DFT results

compound; system; functional; shortest bond from adsorbate Ta to surface S [Å]; largest change in Ta-Cl bond length on adsorption [Å]
TaCl5 on free-standing monolayer MoS2 with 1/16 of the top-layer S atoms removed; adsorbed as the whole molecule, 0.72 per square nanometre; r2SCAN+rVV10; 3.38; 0.049